Computed values

formula	case	method	remark	result
an O vacancy with added N near the interface of HfO2/SiO2 on Si0.75Ge0.25(001) strained to Si	0.1 Å into the amorphous SiO2 from interface 1, the upper (001) face of Si0.75Ge0.25 against SiO2	HISS	one site in one model; the same calculation in HSE06 missed its lab check	(0/-1) charge transition level above the VBM of Si₀.₇₅Ge₀.₂₅ 0.22 eV
As on Si's site with added H near the interface of SiO2 on Si0.75Ge0.25(001) strained to Si	at a depth of 3.5 Å in the Si₀.₇₅Ge₀.₂₅ from interface 1	DFT (r2SCAN)	one site in one model; one charge is only metastable; the passivant doesn't stay bonded at the defect; its depth differs with its charge; the same calculation in HSE06 missed its lab check	(+1/0) charge transition level above the VBM of Si₀.₇₅Ge₀.₂₅ -0.27 eV